PBE0-D3(BJ)//ωB97X-D3(BJ) predicts that the gas-phase ion-pair formation e⁻ + ScEt2(OH) → ScEt(OH)⁺ + C2H5⁻ + e⁻ (remark: not checked against measurements) has a thermochemical threshold energy at 0 K of 8.68 eV. CCSD(T)//ωB97X-D3(BJ) predicts that the ionizing electron–Ru(CO)3(NH3) collision producing Ru(CO)2(NH3) + CO⁺ + 2e in the gas phase (remark: not checked against measurements; some of this molecule's thresholds have a large triples correction) has a thermochemical threshold energy at 0 K of 15.58 eV.